According to r2SCAN+rVV10, the reaction Al(CH3)3(g) → Al(CH3)2* + CH3* (dissociative adsorption; the two halves go to neighbouring atoms of two dimers in one row) at whichever two nearby dimer atoms give the lowest path (bare Si and bare Si) on clean Si(001)-2×1 (2.36 nm² cell) (remark: this method missed its lab check on barriers; a state with two lone dangling bonds may have a lower, spin-polarized form; no saddle was found; the barrier from the intact adsorbed state is unknown) has an activation barrier (from the start of the path) of 0.00 eV.
At the HSE06 on r2SCAN geometries level, an H atom (of a hydroxyl; nearest O at 0.970 and 2.42 Å; its O has Ga at 1.88 Å (which has 5 O), Zn at 2.12 Å (4 O)) at interstitial H (charge +1; as a hydroxyl; nearest metals Ga at 2.4 Å, Zn at 2.7 Å, Ga at 2.8 Å, Zn at 2.8 Å and Ga at 3.4 Å) in a-Ga-Zn-O (cation ratio Ga:Zn = 1:1) (remark: such values missed their lab check, which had only other elements; a learned potential made the glass) shows a quadrupole coupling C_Q of ²H of 0.288 MHz and a field-gradient asymmetry η of 0.06.